DFT-HSE06 predicts that monoclinic ZnAg2Gd in C2/c, monoclinic has a calculated VBM–CBM gap of 0.0 eV. DFT-PBEsol predicts that trigonal Sc2LuY3O9 in P3m1, trigonal has an E_f of -3.6 eV/atom. DFT-r2SCAN predicts that beta-MoB in Cmcm, orthorhombic (uniaxial ε_[010] = +1.6%, ε_⊥ = 0) has a mean nearest-neighbor separation of 2.085 angstrom, a distance from boron to the closest atom in its first coordination shell of 1.849 angstrom and a maximum distance from B to its first-shell neighbors of 1.849 angstrom. TASK predicts that Xe in Fm-3m has an electron effective mass m* of 0.46 m0.